According to LAK on r2SCAN geometries, an O atom (bonded to 2 In and 2 Zn; 3.44 Å from the defect) at interstitial H (charge -1; as a hydroxyl; nearest metals Zn at 2.4 Å, Zn at 2.6 Å, In at 2.8 Å, In at 2.8 Å and In at 2.9 Å) in a-InGaZnO$_4$ (remark: such values missed their lab check; a learned potential made the glass; it may ionize in a larger cell; metals trap two of the electrons, and in HSE06 such forms are almost never as stable as charge +1) has a ¹⁷O quadrupolar coupling constant C_Q of -1.96 MHz.